Simulation summary

- the reaction AlH2(N(CH3)3)* → AlH(N(CH3)3)* + H* on Al/Cu-terminated θ-CuAl2(101): rev-vdW-DF2 Al-H distance in the transition state (breaking bond) 2.01 Å, magnitude of the transition state's imaginary frequency (rigid slab) 427 cm-1, net Bader charge on the adsorbate in the transition state -0.30 e, zero-point correction to the forward barrier -0.05 eV
- the reaction AlH(CH3)2* → Al(CH3)2* + H* on Al-terminated Al3Ta(110) precovered with 5.7 I per nm², 1.4 nm² cell: rev-vdW-DF2 Al-H distance in the transition state (breaking bond) 2.25 Å, magnitude of the transition state's imaginary frequency (rigid slab) 15 cm-1, net Bader charge on the adsorbate in the transition state 0.16 e, zero-point correction to the forward barrier -0.05 eV
- reaction AlH(iPr-amd)* → Al(iPr-amd)* + H* on Al-terminated Ni2Al3(10-11), iPr-amd: N,N'-diisopropylacetamidinate: rev-vdW-DF2 Al-H distance in the transition state (breaking bond) 3.05 Å, magnitude of the transition state's imaginary frequency (rigid slab) 268 cm-1, zero-point correction to the forward barrier -0.03 eV
- the reaction AlH(CH3)2* → Al(CH3)2* + H* on Al/Ni-terminated NiAl(110) precovered with 2.4 acac per nm², 1.64 nm² cell, acac: acetylacetonate: rev-vdW-DF2 Al-H distance in the transition state (breaking bond) 2.17 Å, magnitude of the transition state's imaginary frequency (rigid slab) 300 cm-1, net Bader charge on the adsorbate in the transition state 0.17 e, zero-point correction to the forward barrier -0.04 eV